{"formula": "F occupying the oxygen site in amorphous 1:3:6 In-Ga-Zn oxide", "case": "O site, original bond lengths 1.79 Å (Ga), 1.90 Å (Zn), 2.00 Å (Zn)", "xc": "DD-PBE0", "remark": "a learned potential made the glass; not checked against measurements; one site in one model; may include the glass's own relaxation; a lower form of another sort isn't counted", "Fermi level, counted upwards from the conduction band minimum, at which the ion takes two electrons and parts into a neutral O vacancy and a distant ion (charge +1) [eV]": -0.33}